Relaxed structures from a DFT study of the Al vacancy at the Al core of the 90° Shockley partial in AlAs (F-43m)

They can include metastable forms and reference structures, such as a clean host or a free molecule. Learned potentials proposed many of the starting structures, and made any amorphous part.

The defect in the dipole's cell (Al287As288, charge +3), relaxed in r2SCAN:
575
Lattice="19.6482 -19.728 0.0167 22.0094 19.728 -0.0284 0 0 16.0645" pbc="T T T"
As 10.994 -10.3 0.017
As 17.985 -10.255 0.012
As 24.934 -10.295 0.007
Al 27.234 -9.471 0.016
Al 13.315 -9.424 0.007
Al 20.31 -9.442 0.009
As 20.321 -6.973 0.015
As 27.232 -7.015 0.015
Al 22.648 -6.167 0.011
Al 29.536 -6.207 0.032
Al 15.645 -6.07 0.01
As 22.749 -3.699 0.011
As 29.594 -3.742 0.022
As 15.66 -3.569 0.011
Al 25.079 -2.876 0.001
Al 18.052 -2.838 0.01
As 18.254 -0.366 0.019
Al 20.7 0.45 -0.003
As 14.452 2.775 0
As 35.512 2.838 0.002
As 21.151 2.88 0.003
Al 23.502 3.708 -0.003
Al 16.575 3.847 0.008
As 30.659 6.092 0.036
As 9.955 6.17 -0.01
As 23.632 6.166 0.002
As 16.775 6.272 0.016
Al 33.002 6.941 -0.001
Al 12.229 7.037 0
Al 19.074 7.042 0.006
Al 25.967 6.973 0.004
As 26.003 9.44 -0.003
As 12.183 9.465 0.005
As 19.084 9.49 0.01
Al 14.48 10.274 0.038
Al 21.384 10.303 -0.004
Al 28.332 10.252 0.006
As 28.307 12.727 -0.015
As 21.334 12.762 -0.012
Al 16.732 13.52 -0.002
Al 23.641 13.572 -0.021
Al 30.64 3.613 0.097
As 14.437 12.712 0.081
Al 31.913 -3.005 0.231
As 32.477 -0.599 0.739
As 34.786 -0.599 1.739
As 28.82 -0.479 1.939
As 7.086 -0.429 1.935
Al 24.271 0.422 1.932
Al 39.382 0.445 1.944
Al 11.896 0.569 1.859
Al 13.452 3.869 1.88
As 22.078 19.324 1.936
As 17.038 -16.831 1.999
Al 19.357 -16.009 1.997
As 19.216 -13.551 2.007
As 26.149 -13.585 2.006
Al 14.498 -12.763 2.015
Al 21.529 -12.739 2.005
As 14.478 -10.274 2.014
As 21.469 -10.278 2.011
As 28.373 -10.305 2.017
Al 9.82 -9.466 2.025
Al 23.781 -9.469 2.011
Al 30.672 -9.502 2.024
Al 16.806 -9.423 2.012
As 30.646 -7.073 2.026
As 9.81 -6.979 2.014
As 23.786 -7.008 2.013
As 16.814 -6.934 2.01
Al 26.094 -6.196 2.015
Al 12.135 -6.113 2.007
Al 19.159 -6.135 2.015
As 5.014 -3.713 1.999
As 19.237 -3.658 2.009
As 26.172 -3.733 2.005
As 12.117 -3.619 1.999
Al 35.148 -3.029 2.016
Al 7.333 -2.894 1.991
Al 21.598 -2.862 2.003
Al 28.48 -2.937 2.019
As 21.869 -0.403 1.978
As 14.455 -0.26 1.987
Al 4.7 0.411 1.961
Al 17.091 0.566 1.976
As 4.349 2.86 1.981
As 11.22 2.932 1.987
As 24.662 2.862 1.992
As 17.702 2.953 1.999
Al 34.224 3.576 2.015
Al 6.638 3.691 1.972
Al 20.041 3.727 2.008
Al 27.045 3.66 2
As 27.134 6.126 2.007
As 34.17 6.07 1.998
As 20.177 6.182 2.015
As 13.366 6.286 2.021
Al 29.485 6.924 2.045
Al 8.786 6.98 1.983
Al 22.492 7.002 2.009
Al 15.655 7.078 2.021
As 29.505 9.407 2.015
As 15.638 9.505 2.044
As 22.524 9.463 2.006
Al 17.938 10.303 2.019
Al 24.841 10.273 2.002
As 24.804 12.739 1.99
As 17.884 12.75 2.016
Al 27.121 13.548 1.989
Al 20.176 13.577 1.998
As 20.059 16.034 1.978
Al 22.35 16.864 1.967
Al 32.934 -6.278 2.132
Al 14.469 -2.762 2.05
As 31.777 2.773 2.152
As 32.884 -3.845 2.272
Al 31.059 0.411 2.471
As 10.671 -0.375 3.85
As 38.161 -0.403 3.896
Al 8.185 0.434 3.935
Al 27.654 0.406 3.887
Al 35.768 0.427 3.874
As 20.52 -16.847 4.004
Al 22.824 -16.029 4
As 15.708 -13.556 4.018
As 22.683 -13.574 4.013
Al 24.982 -12.762 4.009
Al 18.036 -12.728 4.012
As 10.994 -10.309 4.03
As 17.985 -10.258 4.013
As 24.913 -10.311 4.02
Al 27.21 -9.504 4.018
Al 13.314 -9.431 4.024
Al 20.311 -9.448 4.016
As 27.186 -7.065 4.023
As 20.321 -6.979 4.013
As 13.318 -6.937 4.018
Al 29.496 -6.331 4.03
Al 8.617 -6.169 4.022
Al 22.647 -6.173 4.016
Al 15.657 -6.103 4.023
As 29.474 -3.914 4.011
As 8.548 -3.69 4.012
As 22.738 -3.707 4.004
As 36.293 -3.743 4.044
As 15.704 -3.608 4.025
Al 3.812 -2.889 4.003
Al 10.879 -2.86 4.006
Al 25.066 -2.892 4.005
Al 18.081 -2.823 4.015
As 3.545 -0.428 3.956
As 25.334 -0.433 3.962
As 18.257 -0.347 3.991
Al 1.2 0.428 3.966
Al 20.723 0.447 3.989
As 28.203 2.822 4.028
As 7.783 2.867 3.986
As 21.162 2.878 4.008
As 35.494 2.866 4
As 14.404 3.057 4.026
Al 23.512 3.698 4.002
Al 37.843 3.709 3.975
Al 10.034 3.758 3.96
Al 16.718 3.818 4.045
As 9.934 6.195 3.999
As 23.637 6.16 4.012
As 16.762 6.251 4.041
Al 33.002 6.93 4.014
Al 12.21 7.047 4.018
Al 19.07 7.031 4.026
Al 25.97 6.969 4.012
As 26.003 9.437 4.009
As 12.173 9.477 4.03
As 19.077 9.478 4.024
Al 28.331 10.249 4.017
Al 21.38 10.295 4.015
As 28.304 12.725 4
As 21.329 12.752 4.006
Al 16.732 13.531 4.033
Al 23.635 13.563 3.997
As 23.516 16.023 3.979
Al 18.895 16.871 3.976
Al 30.625 3.609 4.145
As 30.653 6.088 4.077
Al 14.482 10.255 4.059
As 14.454 12.683 4.099
Al 14.362 0.665 4.178
Al 31.682 -3.028 4.272
As 31.151 -0.614 4.808
As 28.829 -0.624 5.775
As 34.818 -0.465 5.913
As 7.011 -0.434 5.92
Al 39.346 0.436 5.917
As 22.062 19.328 5.937
As 17.018 -16.838 6.013
Al 19.344 -16.015 6.014
As 19.207 -13.554 6.023
As 26.136 -13.575 6.019
Al 14.535 -12.726 6.032
Al 21.523 -12.743 6.024
As 14.497 -10.25 6.031
As 21.46 -10.28 6.029
As 28.365 -10.28 6.03
Al 9.827 -9.463 6.04
Al 23.773 -9.477 6.03
Al 16.828 -9.429 6.023
As 9.82 -6.973 6.03
As 16.84 -6.955 6.016
As 23.767 -7.017 6.031
Al 26.078 -6.226 6.034
Al 12.146 -6.098 6.026
Al 19.178 -6.143 6.019
As 26.127 -3.771 6.025
As 4.998 -3.723 6.018
As 19.27 -3.672 6.003
As 12.15 -3.585 6.019
Al 28.439 -3.044 6.008
Al 7.309 -2.896 6.011
Al 21.624 -2.864 6.013
Al 35.128 -2.925 6.033
As 21.912 -0.408 5.973
Al 4.656 0.41 5.96
Al 24.27 0.432 5.98
Al 11.122 0.616 5.989
As 4.326 2.861 5.989
As 24.658 2.872 6.012
As 11.109 3.009 6.034
Al 6.606 3.702 5.986
Al 20.083 3.722 6.032
Al 27.022 3.684 6.013
Al 34.304 3.689 6.045
As 27.13 6.145 6.025
As 20.186 6.18 6.033
As 34.22 6.15 6.02
As 13.34 6.278 6.041
Al 8.764 7.008 5.997
Al 22.502 6.997 6.024
As 29.506 9.425 6.032
As 22.525 9.458 6.022
Al 17.935 10.285 6.034
Al 24.842 10.267 6.018
As 17.889 12.729 6.03
As 24.799 12.732 6.007
Al 27.116 13.539 6.007
Al 20.174 13.578 6.011
As 20.053 16.038 5.988
Al 22.343 16.867 5.982
Al 30.664 -9.475 6.051
As 30.643 -7.043 6.059
Al 32.942 -6.266 6.115
Al 14.55 -2.814 6.058
Al 17.271 0.487 6.099
As 17.755 2.908 6.052
Al 13.38 3.862 6.074
Al 29.477 6.949 6.063
Al 15.646 7.054 6.057
As 15.631 9.486 6.068
As 32.904 -3.83 6.197
As 31.961 2.835 6.167
As 14.753 -0.326 6.311
Al 32.594 0.457 6.477
As 25.476 -0.421 7.946
Al 27.884 0.412 7.911
Al 35.986 0.405 7.876
As 20.522 -16.845 8.021
Al 22.828 -16.028 8.024
As 15.713 -13.554 8.04
As 22.69 -13.569 8.032
Al 18.04 -12.725 8.037
Al 24.99 -12.75 8.035
As 17.988 -10.256 8.038
As 24.93 -10.291 8.039
Al 27.231 -9.47 8.045
Al 13.318 -9.429 8.041
Al 20.312 -9.44 8.039
As 20.319 -6.967 8.039
As 27.228 -7.013 8.046
As 13.329 -6.934 8.032
Al 8.608 -6.184 8.038
Al 22.647 -6.162 8.039
Al 15.684 -6.148 8.032
As 36.287 -3.763 8.023
As 8.526 -3.718 8.024
As 15.773 -3.676 8.021
As 22.745 -3.69 8.031
Al 3.811 -2.881 8.022
Al 10.849 -2.875 8.008
Al 18.152 -2.867 8.033
Al 25.077 -2.873 8.027
As 3.561 -0.416 7.998
As 10.318 -0.446 7.965
As 18.514 -0.416 8
As 38.305 -0.412 7.961
Al 1.191 0.427 7.988
Al 8.002 0.415 7.977
Al 20.854 0.437 7.999
As 28.233 2.846 8.001
As 35.514 2.838 8.035
As 7.716 2.864 8
As 21.204 2.881 8.033
Al 23.537 3.713 8.027
Al 37.846 3.712 8.01
Al 9.936 3.817 8.032
As 9.902 6.241 8.014
As 23.646 6.17 8.033
Al 33.003 6.94 8.031
Al 19.082 7.039 8.044
Al 25.977 6.974 8.036
Al 12.192 7.06 8.041
As 26.004 9.439 8.03
As 12.172 9.482 8.038
As 19.082 9.486 8.044
Al 28.332 10.246 8.039
Al 21.384 10.3 8.03
As 28.298 12.715 8.019
As 21.33 12.759 8.021
Al 16.732 13.521 8.031
Al 23.636 13.569 8.013
As 23.515 16.032 7.994
Al 18.9 16.852 8.002
As 10.997 -10.3 8.051
Al 29.532 -6.205 8.062
As 29.588 -3.739 8.054
As 14.459 3.051 8.08
Al 30.639 3.613 8.127
Al 16.744 3.816 8.069
As 30.66 6.093 8.067
As 16.78 6.247 8.06
Al 14.475 10.278 8.073
As 14.436 12.715 8.114
Al 31.91 -3.002 8.263
Al 13.903 0.711 8.482
As 32.474 -0.597 8.772
Al 11.617 0.667 9.727
As 34.784 -0.597 9.771
As 17.042 -16.83 10.035
Al 19.362 -16.006 10.036
As 26.137 -13.581 10.047
As 19.218 -13.547 10.044
Al 14.499 -12.766 10.047
Al 21.532 -12.736 10.044
As 14.482 -10.279 10.046
As 21.468 -10.272 10.046
Al 23.781 -9.465 10.048
As 9.836 -6.955 10.043
As 23.78 -7.001 10.047
Al 26.091 -6.194 10.05
Al 12.165 -6.066 10.032
As 5.006 -3.714 10.032
As 26.163 -3.728 10.039
As 12.197 -3.541 10.008
Al 35.147 -3.026 10.048
Al 7.319 -2.887 10.033
Al 21.625 -2.859 10.044
As 15.312 -0.484 10.033
As 28.806 -0.475 9.973
As 21.927 -0.402 10.035
Al 4.678 0.411 10.03
Al 24.307 0.424 9.977
Al 39.389 0.447 9.982
As 4.328 2.86 10.023
As 24.683 2.867 10.032
As 11.061 3.032 10.009
Al 34.223 3.575 10.047
Al 6.612 3.696 10.03
Al 20.11 3.734 10.048
Al 27.058 3.665 10.036
Al 13.304 3.924 10.02
As 27.145 6.133 10.04
As 34.17 6.069 10.031
As 20.2 6.188 10.047
Al 8.766 6.999 10.046
Al 22.51 7.009 10.042
As 29.517 9.418 10.048
As 22.53 9.468 10.039
Al 24.845 10.277 10.035
As 24.803 12.741 10.023
As 17.883 12.75 10.049
Al 27.12 13.549 10.023
Al 20.176 13.577 10.032
As 20.059 16.035 10.013
Al 22.349 16.866 10.005
As 22.088 19.328 9.984
As 28.364 -10.29 10.057
Al 30.664 -9.491 10.062
Al 9.833 -9.449 10.058
Al 16.816 -9.441 10.05
As 30.642 -7.064 10.058
As 16.832 -6.961 10.057
Al 19.172 -6.146 10.055
As 19.27 -3.67 10.065
Al 14.652 -2.877 10.056
Al 28.473 -2.934 10.051
As 7.047 -0.423 10.055
Al 17.573 0.45 10.063
As 17.807 2.902 10.056
As 13.339 6.331 10.059
Al 29.493 6.933 10.078
Al 15.649 7.073 10.059
As 15.636 9.501 10.072
Al 17.936 10.303 10.052
Al 32.931 -6.273 10.163
As 31.774 2.773 10.184
As 32.882 -3.841 10.303
Al 31.05 0.412 10.502
As 38.16 -0.402 11.929
As 10.779 -0.301 11.925
Al 27.652 0.408 11.934
Al 35.768 0.428 11.906
As 20.525 -16.844 12.047
As 13.324 -6.93 12.043
Al 8.633 -6.145 12.047
As 29.471 -3.912 12.044
As 8.584 -3.664 12.026
Al 3.819 -2.885 12.042
Al 25.066 -2.888 12.048
Al 10.916 -2.786 12.007
As 3.564 -0.423 12.038
As 25.331 -0.428 12.025
Al 1.213 0.432 12.02
Al 8.298 0.443 12.006
Al 14.469 0.619 11.96
As 7.777 2.862 12.031
As 35.494 2.867 12.033
As 14.388 3.028 12.019
Al 23.535 3.707 12.045
Al 37.843 3.71 12.009
Al 16.705 3.802 12.036
As 23.65 6.168 12.047
Al 33.003 6.933 12.046
Al 25.98 6.978 12.046
As 26.012 9.446 12.041
Al 21.381 10.296 12.047
Al 28.34 10.261 12.048
As 28.319 12.739 12.029
As 21.332 12.754 12.038
Al 23.638 13.566 12.031
As 23.522 16.027 12.014
Al 18.896 16.872 12.01
Al 22.831 -16.029 12.052
As 15.709 -13.555 12.052
As 22.686 -13.574 12.054
Al 24.986 -12.763 12.059
Al 18.037 -12.726 12.052
As 10.996 -10.305 12.062
As 17.986 -10.257 12.061
As 24.913 -10.311 12.058
Al 27.211 -9.504 12.067
Al 13.316 -9.425 12.05
Al 20.312 -9.445 12.057
As 27.184 -7.064 12.061
As 20.32 -6.976 12.064
Al 29.494 -6.328 12.066
Al 22.646 -6.169 12.058
Al 15.675 -6.129 12.075
As 15.753 -3.652 12.104
As 22.737 -3.702 12.059
As 36.293 -3.74 12.075
Al 18.126 -2.832 12.08
Al 20.83 0.444 12.09
As 28.204 2.825 12.068
As 21.197 2.884 12.063
Al 10.015 3.775 12.062
As 30.655 6.09 12.112
As 9.927 6.212 12.056
As 16.763 6.24 12.059
Al 19.071 7.028 12.051
Al 12.2 7.068 12.075
As 12.17 9.494 12.066
As 19.079 9.477 12.053
Al 14.481 10.262 12.088
As 14.454 12.69 12.127
Al 16.732 13.534 12.064
As 18.44 -0.368 12.177
Al 30.626 3.611 12.181
Al 31.681 -3.027 12.305
As 31.151 -0.613 12.839
As 28.834 -0.624 13.813
As 34.817 -0.465 13.944
As 17.017 -16.836 14.047
Al 12.139 -6.101 14.049
As 5.029 -3.707 14.046
As 12.126 -3.606 14.026
Al 28.441 -3.045 14.044
Al 7.349 -2.877 14.035
Al 14.48 -2.748 14.032
As 7.136 -0.412 14.006
Al 4.739 0.415 14.022
Al 39.342 0.437 13.951
Al 11.845 0.546 14.026
As 4.355 2.861 14.036
As 11.205 2.926 14.028
Al 6.642 3.691 14.042
Al 24.847 10.274 14.049
As 24.81 12.741 14.038
Al 20.176 13.581 14.043
Al 27.129 13.553 14.036
As 20.055 16.041 14.021
Al 22.346 16.868 14.016
As 22.056 19.327 13.973
Al 19.344 -16.014 14.051
As 19.206 -13.554 14.061
As 26.151 -13.583 14.064
Al 14.534 -12.721 14.063
Al 21.523 -12.743 14.062
As 21.46 -10.282 14.066
As 28.372 -10.29 14.077
As 14.494 -10.245 14.062
Al 9.824 -9.462 14.071
Al 23.773 -9.478 14.067
Al 30.667 -9.475 14.094
Al 16.823 -9.419 14.072
As 9.817 -6.974 14.056
As 23.769 -7.018 14.068
As 30.644 -7.042 14.094
As 16.832 -6.942 14.087
Al 32.944 -6.267 14.147
Al 26.079 -6.226 14.071
Al 19.172 -6.139 14.074
As 26.13 -3.771 14.064
As 19.259 -3.669 14.091
Al 21.616 -2.865 14.074
Al 35.128 -2.925 14.065
As 21.911 -0.41 14.101
Al 24.269 0.433 14.057
Al 17.145 0.567 14.106
As 24.656 2.873 14.062
As 17.71 2.96 14.082
Al 20.053 3.729 14.056
Al 27.021 3.686 14.054
Al 34.303 3.691 14.077
As 27.129 6.147 14.061
As 20.183 6.186 14.06
As 34.219 6.152 14.052
As 13.366 6.266 14.053
Al 8.783 6.995 14.066
Al 22.5 7.001 14.053
Al 29.476 6.95 14.097
Al 15.65 7.07 14.076
As 29.505 9.426 14.064
As 15.637 9.499 14.09
As 22.529 9.463 14.054
Al 17.939 10.29 14.063
As 17.892 12.733 14.06
As 32.904 -3.831 14.228
As 14.456 -0.253 14.171
As 31.962 2.835 14.2
Al 13.446 3.84 14.164
Al 32.594 0.457 14.509
Al 27.891 0.411 15.95
Al 35.983 0.405 15.907
Al 3.826 -2.881 16.049
Al 10.889 -2.85 16.04
As 3.57 -0.418 16.015
As 10.694 -0.377 15.998
As 25.487 -0.426 15.997
As 38.299 -0.415 15.99
Al 1.197 0.428 16.014
Al 8.261 0.432 16.018
As 28.234 2.844 16.038
As 7.807 2.86 16.042
Al 10.073 3.721 16.04
Al 37.842 3.714 16.041
As 23.526 16.034 16.025
Al 18.899 16.851 16.033
As 20.528 -16.845 16.053
Al 22.837 -16.031 16.056
As 15.71 -13.552 16.071
As 22.693 -13.572 16.065
Al 24.994 -12.754 16.066
Al 18.036 -12.724 16.071
As 13.315 -6.932 16.062
Al 8.621 -6.167 16.065
As 36.286 -3.765 16.055
As 8.558 -3.692 16.05
